Simulation summary

r²SCAN+rVV10 run on Hf₀.₅Zr₀.₅O₂ with the monoclinic P21/c structure and 6.25% cationic substitution by Ti, clamped to the polar phase's (001) plane at +1% biaxial strain, in its own lowest orientation, one quasi-random Hf15Zr15Ti2O64 cell finished: mean atomic charge of Ti from Bader analysis = 2.35 e, mean atomic charge of Hf from Bader analysis = 2.72 e, mean atomic charge of Zr from Bader analysis = 2.68 e, mean atomic charge of O from Bader analysis = -1.34 e
r²SCAN+rVV10 run on monoclinic (P21/c) Hf0.5Zr0.5O2 with Ti on 12.5% of the cation sites, clamped to the polar phase's (111) plane at 0% biaxial strain, in its own lowest orientation, one quasi-random Hf14Zr14Ti4O64 cell (remark: the monoclinic phase is strongly distorted) finished: mean atomic charge of Ti from Bader analysis = 2.36 e, mean atomic charge of Hf from Bader analysis = 2.73 e, mean atomic charge of Zr from Bader analysis = 2.69 e, mean atomic charge of O from Bader analysis = -1.33 e